1. orthorhombic CsRbLi<sub>2</sub>I<sub>4</sub> (Imm2): AM05 (remark: doubtful: it includes the strain energy of another functional's geometry) energy relative to the composition-weighted average of CsLiI<sub>2</sub> and RbLiI<sub>2</sub> in their Immm forms 1.725 meV atom⁻¹